We ran MACE-MPA-0 (machine-learned potential) on NbW<sub>3</sub> (P4/mmm) and found that its Debye temperature derived from elastic moduli is 366.8 K. We ran rigid-ion Morse (force field) on SnSi2GeO8 (P2) (remark: doubtful: it relaxed to a cell whose proportions differ from the given one's by over 8%) and found that its Debye temperature derived from elastic moduli is 692.0 K. When Sn<sub>2</sub>AsP (P4/mmm) is calculated with PET-OMAD-S (machine-learned potential), the Debye temperature derived from elastic moduli is 281.0 K. We ran r²SCAN on Sc<sub>3</sub>InGa<sub>2</sub>N<sub>6</sub> (Cm) and found that its Debye temperature derived from elastic moduli is 654.9 K. We ran SevenNet-l3i5 (machine-learned potential) on In<sub>2</sub>GaAlO<sub>6</sub> (R3) and found that its Debye temperature derived from elastic moduli is 522.9 K. We ran PET-OMat-S (machine-learned potential) on LiMgCo<sub>12</sub>P<sub>8</sub> (P-6m2) and found that its Debye temperature derived from elastic moduli is 571.0 K. When MoAu<sub>5</sub> (P-3m1) is calculated with EAM (force field), the Debye temperature derived from elastic moduli is 158.3 K. We ran PET-OMat-S (machine-learned potential) on Sc<sub>2</sub>CuAg (Fm-3m) and found that its Debye temperature derived from elastic moduli is 273.6 K. When ScInAlGaO<sub>6</sub> (R3) is calculated with PBEsol, the Debye temperature derived from elastic moduli is 596.9 K. We ran LDA on Ba<sub>2</sub>TiSnO<sub>6</sub> (Fm-3m) and found that its Debye temperature derived from elastic moduli is 566.8 K. We ran PET-OMAD-S+D3(BJ) (machine-learned potential) on Al<sub>4</sub>P<sub>2</sub>AsSb (Cm) and found that its Debye temperature derived from elastic moduli is 370.1 K. We ran rigid-ion Morse (force field) on MgZnO<sub>2</sub> (P4/mmm) and found that its Debye temperature derived from elastic moduli is 695.5 K. When Na<sub>4</sub>TaNb<sub>3</sub>O<sub>12</sub> (Im-3m) is calculated with SevenNet-0 (machine-learned potential), the Debye temperature derived from elastic moduli is 626.4 K. When DyLuZn<sub>17</sub> (R3m) is calculated with PET-OMat-S (machine-learned potential), the Debye temperature derived from elastic moduli is 309.7 K. When GeSi3C3Sn (Cm) is calculated with PET-MAD-S 1.6 (machine-learned potential), the Debye temperature derived from elastic moduli is 665.0 K. We ran SevenNet-0 (machine-learned potential) on As3N5 (Imm2) and found that its Debye temperature derived from elastic moduli is 468.0 K. We ran LDA on B<sub>2</sub>AsN (P-4m2) and found that its Debye temperature derived from elastic moduli is 963.3 K. When Ga<sub>3</sub>Al<sub>2</sub>As<sub>3</sub>Sb<sub>2</sub> (I-4m2) is calculated with PBE, the Debye temperature derived from elastic moduli is 303.5 K. When VNiF (R3m) is calculated with PBE, the Debye temperature derived from elastic moduli is 304.4 K. When Zn6SeSTe4 (C222) is calculated with PET-OMAD-S (machine-learned potential), the Debye temperature derived from elastic moduli is 242.0 K. When In<sub>6</sub>SbAs<sub>4</sub>P (Cm) is calculated with r²SCAN, the Debye temperature derived from elastic moduli is 244.2 K. When Si<sub>3</sub>Ge<sub>5</sub> (P-43m) is calculated with PBEsol, the Debye temperature derived from elastic moduli is 423.5 K. When HfTa<sub>2</sub>NbC<sub>4</sub> (C2/m) is calculated with PBEsol, the Debye temperature derived from elastic moduli is 614.8 K. When Pb<sub>4</sub>SeS<sub>3</sub> (Pm-3m) is calculated with PBEsol, the Debye temperature derived from elastic moduli is 221.6 K. We ran r²SCAN on In<sub>3</sub>GaAs<sub>2</sub>P<sub>2</sub> (Amm2) and found that its Debye temperature derived from elastic moduli is 294.9 K. When Ga2AlInO6 (R3, No. 146) is calculated with MACE-MPA-0 (machine-learned potential), the Debye temperature derived from elastic moduli is 571.5 K. We ran PBEsol on Cu<sub>2</sub>GaAlO<sub>4</sub> (Pnnm) and found that its Debye temperature derived from elastic moduli is 537.3 K. We ran PBEsol on ThSc<sub>3</sub> (Pm-3m) and found that its Debye temperature derived from elastic moduli is 259.1 K. When YInScAlO6 (R3) is calculated with MACE-MPA-0 (machine-learned potential), the Debye temperature derived from elastic moduli is 558.6 K. We ran PET-OMAD-S (machine-learned potential) on Sc<sub>3</sub>InN<sub>4</sub> (Pm-3m) and found that its Debye temperature derived from elastic moduli is 727.0 K. When BaSrZrTiO<sub>6</sub> (F-43m) is calculated with PBE, the Debye temperature derived from elastic moduli is 565.5 K. We ran SevenNet-0 (machine-learned potential) on CdTaVO<sub>6</sub> (Cm) and found that its Debye temperature derived from elastic moduli is 355.8 K.